First-principles data

Calculations on an O atom (bonded to 1 In, 1 Ga and 2 Zn; 2.69 Å from the defect) at an O vacancy holding one H (charge -1; as H on metal; the missing O was bonded to 1 In and 3 Zn; nearest metals Zn at 1.7 Å, Zn at 1.9 Å, Zn at 2.6 Å, In at 3.1 Å and Ga at 3.3 Å) in non-crystalline InGaZnO4 with HSE06 on r2SCAN geometries (remark: such values missed their lab check; a learned potential made the glass; metals trap two of the electrons, and in HSE06 such forms are almost never as stable as charge +1) yield a quadrupole coupling C_Q of ¹⁷O of 2.84 MHz.
With HSE06 on r2SCAN geometries, we obtain for an O atom (bonded to 2 In and 1 Ga; 2.75 Å from the defect) at an O vacancy holding one H (charge +1; as H on metal; the missing O was bonded to 2 Ga and 1 Zn; nearest metals Ga at 1.8 Å, Zn at 1.9 Å, Ga at 2.6 Å, Ga at 2.7 Å and Ga at 3.7 Å) in amorphous In-Ga-Zn-O (In:Ga:Zn = 2:1:1) (remark: such values missed their lab check; a learned potential made the glass) a quadrupole coupling C_Q of ¹⁷O of 5.47 MHz.
With LAK on r2SCAN geometries, we obtain for an O atom (bonded to 3 Ga; 3.54 Å from the defect) at an O vacancy holding one H (charge +1; as H on metal; the missing O was bonded to 3 Ga; nearest metals Ga at 1.8 Å, Ga at 2.2 Å, Ga at 2.4 Å, Ga at 3.3 Å and Ga at 3.5 Å) in a-Ga-Zn-O (cation ratio Ga:Zn = 5:1) (remark: such values missed their lab check; a learned potential made the glass) a quadrupole coupling C_Q of ¹⁷O of 5.62 MHz.
Calculations on an O atom (bonded to 1 In and 2 Ga at 1.85 to 2.13 Å) in amorphous In-Ga-Zn-O (In:Ga:Zn = 1:3:2) (defect-free, quenched sample 3) with LAK on r2SCAN geometries (remark: such values missed their lab check; a learned potential made the glass) yield a quadrupole coupling C_Q of ¹⁷O of 4.61 MHz.
With LAK on r2SCAN geometries, we obtain for an O atom (bonded to 2 In and 2 Zn; 3.43 Å from the defect) at interstitial H (charge -1; as H on metal; nearest metals In at 1.8 Å, Zn at 2.3 Å, In at 2.8 Å, Zn at 3.0 Å and Zn at 3.1 Å) in amorphous In-Ga-Zn oxide (In:Ga:Zn = 4:2:3) (remark: such values missed their lab check; a learned potential made the glass; usually not the lowest form at this charge) a quadrupole coupling C_Q of ¹⁷O of 1.99 MHz.
Calculations on an O atom (bonded to 4 In at 2.17 to 2.31 Å) in amorphous In-Ga oxide (In:Ga = 3:1) (defect-free, quenched sample 2) with HSE06 on r2SCAN geometries (remark: such values missed their lab check; a learned potential made the glass; the sign means little, as η is near 1) yield a quadrupole coupling C_Q of ¹⁷O of 2.49 MHz.
Calculations on an O atom (bonded to 1 Ga and 3 Zn; to 1 Ga and 2 Zn without the defect; 2.38 Å from the defect) at interstitial H (charge -1; as H on metal; nearest metals Zn at 1.7 Å, Ga at 1.7 Å, Zn at 2.8 Å, Zn at 2.9 Å and Ga at 3.1 Å) in amorphous In-Ga-Zn oxide (In:Ga:Zn = 5:1:3) with r2SCAN meta-GGA (remark: such values missed their lab check; a learned potential made the glass; usually not the lowest form at this charge; includes a lasting rearrangement of the glass; the sign means little, as η is near 1) yield a quadrupole coupling C_Q of ¹⁷O of 1.69 MHz and a field-gradient asymmetry η of 0.90.
With r2SCAN meta-GGA, we obtain for an O atom (bonded to 2 In and 2 Ga; to 2 In and 1 Ga without the defect; 2.44 Å from the defect) at interstitial H (charge -1; as H on metal; nearest metals Ga at 1.8 Å, In at 2.0 Å, In at 2.7 Å, In at 3.0 Å and Ga at 3.0 Å) in amorphous In-Ga-Zn oxide (In:Ga:Zn = 2:2:1) (remark: such values missed their lab check; a learned potential made the glass; usually not the lowest form at this charge) a quadrupole coupling C_Q of ¹⁷O of 2.76 MHz and a field-gradient asymmetry η of 0.85.
With r2SCAN meta-GGA, we obtain for an O atom (bonded to 2 In and 2 Zn; 2.88 Å from the defect) at an O vacancy holding one H (charge +1; as H on metal; the missing O was bonded to 2 In and 2 Zn; nearest metals In at 2.1 Å, Zn at 2.2 Å, In at 2.5 Å, Zn at 2.7 Å and Zn at 2.7 Å) in a-In-Zn-O (cation ratio In:Zn = 1:3) (remark: such values missed their lab check; a learned potential made the glass) a quadrupole coupling C_Q of ¹⁷O of 3.80 MHz and a field-gradient asymmetry η of 0.88.
With r2SCAN with semicore states, we obtain for an O atom (bonded to 1 Ga and 3 Zn at 1.87 to 2.08 Å) in a-Ga-Zn-O (cation ratio Ga:Zn = 1:1) (defect-free, quenched sample 1) (remark: such values missed their lab check; a learned potential made the glass) a quadrupole coupling C_Q of ¹⁷O of 3.03 MHz.
Calculations on an O atom (of a hydroxyl; neighbours Zn at 2.02 Å (which has 4 O), In at 2.16 Å (5 O), In at 2.34 Å (6 O); H at 1.010 Å; 1.01 Å from the defect) at interstitial H (charge +1; as a hydroxyl; nearest metals Zn at 2.4 Å, Zn at 2.6 Å, Zn at 2.6 Å, In at 2.7 Å and In at 2.8 Å) in a-In-Zn-O (cation ratio In:Zn = 1:2) with HSE06 on r2SCAN geometries (remark: such values missed their lab check; a learned potential made the glass; the sign means little, as η is near 1) yield a quadrupole coupling C_Q of ¹⁷O of 4.27 MHz and a field-gradient asymmetry η of 0.94.
With r2SCAN meta-GGA, we obtain for an O atom (bonded to 1 In, 1 Ga and 2 Zn; to 1 In, 1 Ga and 1 Zn without the defect; 3.31 Å from the defect) at an O vacancy (charge +2; the missing O was bonded to 2 Ga and 1 Zn; nearest metals Ga at 2.1 Å, Zn at 2.4 Å, Zn at 3.1 Å, Ga at 3.2 Å and Zn at 3.5 Å) in amorphous In-Ga-Zn oxide (In:Ga:Zn = 1:1:2) (remark: such values missed their lab check; a learned potential made the glass) a quadrupole coupling C_Q of ¹⁷O of 4.08 MHz and a field-gradient asymmetry η of 0.28.
Calculations on an O atom (bonded to 2 In and 2 Zn; 2.38 Å from the defect) at an O vacancy (charge 0; the missing O was bonded to 2 In and 2 Zn; nearest metals Zn at 1.6 Å, In at 1.7 Å, In at 2.4 Å, Zn at 2.4 Å and Zn at 3.7 Å) in amorphous In-Ga-Zn oxide (In:Ga:Zn = 2:1:3) with r2SCAN meta-GGA (remark: such values missed their lab check; a learned potential made the glass) yield a quadrupole coupling C_Q of ¹⁷O of 2.52 MHz and a field-gradient asymmetry η of 0.57.
Calculations on an O atom (bonded to 3 In; 3.37 Å from the defect) at interstitial H (charge -1; as a hydroxyl; nearest metals Zn at 2.4 Å, Zn at 2.4 Å, Zn at 2.5 Å, In at 2.8 Å and In at 2.9 Å) in amorphous In-Ga-Zn-O (In:Ga:Zn = 3:1:2) with r2SCAN meta-GGA (remark: such values missed their lab check; a learned potential made the glass; metals trap two of the electrons, and in HSE06 such forms are almost never as stable as charge +1) yield a quadrupole coupling C_Q of ¹⁷O of 4.51 MHz and a field-gradient asymmetry η of 0.28.
With HSE06 on r2SCAN geometries, we obtain for an O atom (bonded to 3 Ga; 3.15 Å from the defect) at an O vacancy (charge 0; the missing O was bonded to 3 Ga; nearest metals Ga at 1.1 Å, Ga at 1.7 Å, Ga at 2.6 Å, Ga at 3.1 Å and Ga at 3.5 Å) in non-crystalline Ga2O3 (remark: such values missed their lab check; a learned potential made the glass) a quadrupole coupling C_Q of ¹⁷O of 6.32 MHz.
With r2SCAN meta-GGA, we obtain for an O atom (bonded to 4 In; 2.89 Å from the defect) at an O vacancy holding one H (charge +1; as H on metal; the missing O was bonded to 3 In; nearest metals In at 1.9 Å, In at 2.3 Å, In at 2.4 Å, In at 3.4 Å and In at 4.0 Å) in amorphous In2O3 (remark: such values missed their lab check; a learned potential made the glass) a quadrupole coupling C_Q of ¹⁷O of 1.15 MHz and a field-gradient asymmetry η of 0.01.
Calculations on an O atom (bonded to 1 In and 2 Zn; 2.72 Å from the defect) at interstitial H (charge -1; as H on metal; nearest metals Zn at 1.7 Å, Zn at 1.7 Å, Ga at 2.8 Å, Zn at 3.0 Å and In at 3.1 Å) in amorphous In-Ga-Zn-O (In:Ga:Zn = 5:1:6) with HSE06 on r2SCAN geometries (remark: such values missed their lab check; a learned potential made the glass; usually not the lowest form at this charge) yield a quadrupole coupling C_Q of ¹⁷O of 3.92 MHz.
Calculations on an O atom (bonded to 4 In at 2.02 to 2.63 Å) in amorphous In-Ga-Zn-O (In:Ga:Zn = 10:1:1) (defect-free, quenched sample 3) with r2SCAN with semicore states (remark: such values missed their lab check; a learned potential made the glass) yield a quadrupole coupling C_Q of ¹⁷O of 3.32 MHz.
With LAK on r2SCAN geometries, we obtain for an O atom (bonded to 4 Zn; 3.68 Å from the defect) at interstitial H (charge +1; as a hydroxyl; nearest metals Zn at 2.5 Å, Zn at 2.6 Å, Zn at 2.6 Å, Zn at 2.7 Å and Zn at 2.7 Å) in a-In-Zn-O (cation ratio In:Zn = 1:1) (remark: such values missed their lab check; a learned potential made the glass; the structure isn't a minimum in HSE06; includes a lasting rearrangement of the glass) a quadrupole coupling C_Q of ¹⁷O of -1.13 MHz.
Calculations on an O atom (bonded to 2 Ga and 1 Zn; 3.98 Å from the defect) at interstitial H (charge +1; as a hydroxyl; nearest metals In at 2.4 Å, In at 2.5 Å, In at 2.6 Å, Ga at 3.1 Å and In at 3.1 Å) in amorphous In-Ga-Zn-O (In:Ga:Zn = 3:1:1) with r2SCAN meta-GGA (remark: such values missed their lab check; a learned potential made the glass) yield a quadrupole coupling C_Q of ¹⁷O of 4.79 MHz and a field-gradient asymmetry η of 0.64.
Calculations on an O atom (bonded to 2 In, 1 Ga and 1 Zn at 1.88 to 2.29 Å) in amorphous In-Ga-Zn-O (In:Ga:Zn = 2:1:2) (defect-free, quenched sample 4) with LAK on r2SCAN geometries (remark: such values missed their lab check; a learned potential made the glass) yield a quadrupole coupling C_Q of ¹⁷O of 2.22 MHz.
With HSE06 on r2SCAN geometries, we obtain for an O atom (neighbours Ga at 1.89 Å (which has 4 O), Ga at 1.92 Å (4 O), In at 2.25 Å (5 O), In at 2.53 Å (5 O); 2.51 Å from the defect) at an O vacancy (charge +2; the missing O was bonded to 1 In and 3 Ga; nearest metals In at 2.0 Å, Ga at 2.2 Å, Ga at 2.4 Å, Ga at 2.8 Å and Ga at 3.3 Å) in a-In-Ga-O (cation ratio In:Ga = 1:5) (remark: such values missed their lab check; a learned potential made the glass; includes a lasting rearrangement of the glass; the sign means little, as η is near 1) a quadrupole coupling C_Q of ¹⁷O of 3.11 MHz and a field-gradient asymmetry η of 0.90.
Calculations on an O atom (bonded to 4 In at 2.10 to 2.34 Å) in a-In-Ga-O (cation ratio In:Ga = 2:1) (defect-free, quenched sample 1) with r2SCAN meta-GGA (remark: such values missed their lab check; a learned potential made the glass) yield a quadrupole coupling C_Q of ¹⁷O of -2.00 MHz and a field-gradient asymmetry η of 0.78.
Calculations on an O atom (bonded to 2 Ga and 1 Zn; 3.65 Å from the defect) at interstitial H (charge -1; as a hydroxyl; nearest metals Zn at 2.6 Å, Zn at 2.6 Å, Zn at 2.6 Å, Zn at 2.7 Å and Zn at 2.7 Å) in a-Ga-Zn-O (cation ratio Ga:Zn = 2:1) with LAK on r2SCAN geometries (remark: such values missed their lab check; a learned potential made the glass; metals trap two of the electrons, and in HSE06 such forms are almost never as stable as charge +1; includes a lasting rearrangement of the glass) yield a quadrupole coupling C_Q of ¹⁷O of 5.22 MHz.
Calculations on an O atom (bonded to 1 In and 2 Ga; 3.36 Å from the defect) at interstitial H (charge -1; as H on metal; nearest metals Zn at 1.6 Å, In at 1.9 Å, Ga at 2.8 Å, In at 2.9 Å and In at 2.9 Å) in amorphous In-Ga-Zn-O (In:Ga:Zn = 1:2:1) with r2SCAN meta-GGA (remark: such values missed their lab check; a learned potential made the glass; usually not the lowest form at this charge) yield a quadrupole coupling C_Q of ¹⁷O of 5.24 MHz and a field-gradient asymmetry η of 0.55.
Calculations on an O atom (bonded to 3 In and 1 Ga; 3.64 Å from the defect) at an O vacancy (charge 0; the missing O was bonded to 2 In and 2 Ga; nearest metals In at 1.9 Å, Ga at 2.2 Å, In at 2.3 Å, Ga at 2.4 Å and In at 2.9 Å) in amorphous In-Ga-Zn-O (In:Ga:Zn = 3:2:1) with r2SCAN meta-GGA (remark: such values missed their lab check; a learned potential made the glass; the sign means little, as η is near 1) yield a quadrupole coupling C_Q of ¹⁷O of 3.18 MHz and a field-gradient asymmetry η of 1.